Calculated properties

| formula | system | method | remark | result |
|---|---|---|---|---|
| α-cristobalite SiO₂(101) with a single-silanol density of 4.9 nm⁻², plus 4.9 HCl/nm² | recoil ejection of HCl from the surface, kick to the intact HCl along the outward normal, no covalent anchoring, H sitting 0.34 Å lower than the highest atom, cell area 1.63 nm², 0 K | r2SCAN molecular dynamics | not checked against measurements; the threshold for a recoil of one of its atoms alone could be quite different | min. recoil energy required for ejection 0.651 eV; ratio of threshold recoil energy to frozen-atom removal energy 1.08 |
| AlN(0001)-(2×2):H with N adatoms | neutral B atom on Al's site, 1.00 nm² slab cell | r2SCAN+rVV10 | this method missed its lab check; includes a rearrangement of the surface; the dopant has lost some of that site's bonds | adatom-bearing-site surface segregation energy relative to the fifth atomic layer (negative if favorable) -0.11 eV; E_seg (atomic layer 5 → 3, negative if favorable) -0.28 eV |